Computed values

Formula & Case & Method & Length of the reacting Ir–O bond in the first reactant [Å] & Mayer bond order (MBO) of the reactive Ir–O bond in the first reactant & Hirshfeld stockholder charge of the first reactant's iridium atom [e] & Length of the Si-Si bond of the second reactant that undergoes reaction [Å] & Si-Si Mayer bond order (reacting bond, second reactant) & Reaction-site Si charge in the second reactant from Hirshfeld population analysis [e] \\
\hline
gas-phase silylation Ir(hfac)(CO)2 + Si2H6 → Ir(SiH3)(CO)2 + SiH3OC(CF3)(CHC(CF3)(O)) & hfac: hexafluoroacetylacetonate & ωB97X-D3(BJ) & 2.05 & 0.88 & 0.10 & 2.33 & 0.95 & 0.2 \\